DFT results

Task: estimate the r2SCAN+rVV10 result for Cl2 F2 Pb1 (No. 139).
Answer: net magnetic moment μ 0.00 Bohr magnetons per atom

Task: estimate the r2SCAN+rVV10 result for copper(I) iodide (No. 55).
Answer: net magnetic moment μ 0.00 Bohr magnetons per atom

Task: estimate the DFT (r2SCAN) result for K2 O6 P1 V1 (No. 18).
Answer: net magnetic moment μ 0.00 Bohr magnetons per atom

Task: estimate the DFT (r2SCAN) result for NiRh2Ir (P4mm) (remark: the magnetic order is undecided).
Answer: net magnetic moment μ 0.15 Bohr magnetons per atom

Task: estimate the DFT (r2SCAN) result for LaRhGe3 (I4mm).
Answer: net magnetic moment μ 0.00 Bohr magnetons per atom

Q: What does DFT (r2SCAN) give for B2 Re2 Th1 (No. 70)?
A: The net magnetic moment μ is 0.00 Bohr magnetons per atom.

Task: estimate the DFT (r2SCAN) result for CaMgSc2O5 (Cmcm).
Answer: net magnetic moment μ 0.00 Bohr magnetons per atom

Q: What does DFT (r2SCAN) give for B2 Be1 O4 (No. 148)?
A: The net magnetic moment μ is 0.00 Bohr magnetons per atom.

Task: estimate the DFT (r2SCAN) result for O14 Pb3 Si5 Zn1 (No. 150).
Answer: net magnetic moment μ 0.00 Bohr magnetons per atom

Task: estimate the DFT-PBE result for As1 La2 (No. 139).
Answer: net magnetic moment μ 0.00 Bohr magnetons per atom

Q: What does r2SCAN+rVV10 give for YFeBr (P-3m1) (remark: the magnetic order is undecided)?
A: The net magnetic moment μ is 0.39 Bohr magnetons per atom.

Q: What does DFT-PBE give for Ba1 La1 S2 (No. 166)?
A: The net magnetic moment μ is 0.00 Bohr magnetons per atom.

Q: What does DFT (r2SCAN) give for CaCu4Al (Cmmm)?
A: The net magnetic moment μ is 0.00 Bohr magnetons per atom.

Task: estimate the DFT (r2SCAN) result for Gd2C2I (C2/m).
Answer: net magnetic moment μ 0.00 Bohr magnetons per atom

Task: estimate the DFT (r2SCAN) result for Ba1 O6 Pb1 Ti2 (No. 107).
Answer: net magnetic moment μ 0.00 Bohr magnetons per atom

Q: What does r2SCAN+rVV10 give for Li1 Rb1 Se1 (No. 129)?
A: The net magnetic moment μ is 0.00 Bohr magnetons per atom.

Task: estimate the DFT (r2SCAN) result for Ba1 Hg1 Pt1 Sr1 (No. 216).
Answer: net magnetic moment μ 0.00 Bohr magnetons per atom

Q: What does DFT (r2SCAN) give for Bi1 Cs2 F5 (No. 63)?
A: The net magnetic moment μ is 0.00 Bohr magnetons per atom.

Q: What does DFT-PBE give for Ge2 Pt2 Rb1 (No. 69)?
A: The net magnetic moment μ is 0.00 Bohr magnetons per atom.

Q: What does r2SCAN+rVV10 give for Ac1 Au1 H2 (No. 225)?
A: The net magnetic moment μ is 0.00 Bohr magnetons per atom.

Q: What does r2SCAN+rVV10 give for beta-LiPb (Pm-3m)?
A: The net magnetic moment μ is 0.00 Bohr magnetons per atom.

Q: What does DFT-PBEsol give for Cu1 Ho2 Ni1 Sb2 (No. 115) (remark: 4f moments left out)?
A: The net magnetic moment μ is 0.00 Bohr magnetons per atom.

Q: What does r2SCAN+rVV10 give for H2 N2 Th1 (No. 11)?
A: The net magnetic moment μ is 0.00 Bohr magnetons per atom.

Task: estimate the r2SCAN+rVV10 result for TlCaI3 (Cmcm).
Answer: net magnetic moment μ 0.00 Bohr magnetons per atom

Q: What does HSE06+D3 give for Al2 Cu2 S3 Se1 (No. 5)?
A: The net magnetic moment μ is 0.00 Bohr magnetons per atom.

Task: estimate the r2SCAN+rVV10 result for YPdAs (P4/nmm).
Answer: net magnetic moment μ 0.00 Bohr magnetons per atom

Task: estimate the DFT (r2SCAN) result for beta-tin (No. 141).
Answer: net magnetic moment μ 0.00 Bohr magnetons per atom

Q: What does DFT (r2SCAN) give for Cu6Ga4S9 (Cm)?
A: The net magnetic moment μ is 0.00 Bohr magnetons per atom.

Task: estimate the r2SCAN+D4 result for 2H-MoS2 (P63/mmc).
Answer: net magnetic moment μ 0.00 Bohr magnetons per atom

Task: estimate the r2SCAN+rVV10 result for RaSeS (P4/mmm).
Answer: net magnetic moment μ 0.00 Bohr magnetons per atom

Q: What does DFT (r2SCAN) give for Bi1 I1 Mg2 (No. 122)?
A: The net magnetic moment μ is 0.00 Bohr magnetons per atom.

Q: What does DFT (r2SCAN) give for Cu3Au-type NbIr3?
A: The net magnetic moment μ is 0.00 Bohr magnetons per atom.